| formula | space group | method | result |
|---|---|---|---|
| Rb2Ca3Si4Te4O24 | R-3, no. 148 | r2SCAN+rVV10 | energy above competing phases 39 meV/atom |
| CsMoReO7 | Cmc2_1, no. 36 | r2SCAN+U+rVV10 | bulk modulus 40 GPa |
| Mg10Sb2Te7 | I-4m2 | r2SCAN+rVV10 | density 3.74 g/cm³; energy above competing phases 7 meV/atom; cohesive energy 3.05 eV/atom |
| Mg9Zn2O10(OH)F | P2/m, no. 10 | r2SCAN+rVV10 | volume 9.3 Å³/atom |
| Ti5NiCd2 | P4mm, no. 99 | r²SCAN | density 6.38 g/cm³; energy above competing phases 36 meV/atom; cohesive energy 3.90 eV/atom; states at Fermi level 0.65 per eV per atom |
| BSe (boron monoselenide) | C2/m, no. 12 | HSE06 | net moment 0.00 μB/atom |
| Al2SiS | I-42d | HSE06 | net moment 0.00 μB/atom |
| Hf2SbSe6 | P-31m, no. 162 | r2SCAN+rVV10 | energy of formation -1.06 eV/atom |
| GaAsO4 (gallium orthoarsenate) | P2_1/c, no. 14 | r²SCAN | net moment 0.00 μB/atom |
| cubic Sc2O3 | Ia-3 | derived from HSE06, and from the study of self-trapping (r2SCAN, with the carrier's self-interaction removed), with any spin-orbit correction | computed band gap, with any spin-orbit shift, less the depth of the self-trapped hole's level 4.15 eV |
| thortveitite-type indium pyrosilicate | - | a search for surface states (r2SCAN) | computed part of the gap that surface states fill 0.63 eV; computed reach of filled surface states into the gap 0.28 eV; computed reach of empty surface states into the gap 0.35 eV |
| Zn4WN4Te | I-4, no. 82 | r²SCAN | energy of formation -0.28 eV/atom |